First-principles data

Within rSCAN, Mo1 O6 W1 (space group Fm-3m, No. 225) (remark: doubtful) is found to have a hole effective mass m_h* harmonically averaged over directions of 1.698 m_0.
Al1 N1 O4 (space group P3_121, No. 152) was studied in r²SCAN (remark: doubtful), where its hole effective mass m_h* harmonically averaged over directions equals 6.771 m_0.
Within PBEsol, Ba2 O6 Sc1 Ta1 (space group Pmm2, No. 25) (uniaxially strained by -1.5% along [100]) (remark: doubtful) is found to have a hole effective mass m_h* harmonically averaged over directions of 1.632 m_0.
Within mBJ, In1 O7 Sc1 Si2 (space group C2, No. 5) is found to have a hole effective mass m_h* harmonically averaged over directions of 2.748 m_0.
Within PBEsol, C1 Ga1 Li1 (space group P6_3/mmc, No. 194) is found to have a hole effective mass m_h* harmonically averaged over directions of 0.330 m_0.
Within PBE+D3(BJ), CuInBr4 (space group C2/m) (on the lattice of CuGaBr4) (remark: doubtful) is found to have a hole effective mass m_h* harmonically averaged over directions of 1.592 m_0.
Within LDA, Ba1 O6 Sr1 Ti2 (space group Fm-3m, No. 225) (remark: doubtful) is found to have a hole effective mass m_h* harmonically averaged over directions of 1.148 m_0.
Cd1 O3 Si1 (space group R32, No. 155) was studied in WC (remark: doubtful), where its hole effective mass m_h* harmonically averaged over directions equals 1.305 m_0.